an O vacancy near the GeO2-on-Ge(001) interface after H addition to the defect (0.4 Å deep in a-GeO2, measured from interface 1) was studied in HISS (remark: one site in one model; a metastable level in HSE06; the passivant doesn't stay bonded at the defect; the same calculation in HSE06 missed its lab check), where its +1/0 trap level above the germanium valence band edge equals 0.89 eV and its 0/-1 trap level above the germanium valence band edge equals 0.37 eV.
interstitial H near the interface of HfO2 on Ge(001) (3.9 Å into the Ge from interface 1, the upper (001) face of Ge against HfO2, bonded to 1 Ge at charge +1, bonded to 1 Ge at charge -1) was studied in r2SCAN (remark: one site in one model; a metastable level in HSE06; its depth differs with its charge; the same calculation in HSE06 missed its lab check), where its 0/-1 trap level above the germanium valence band edge equals 0.06 eV.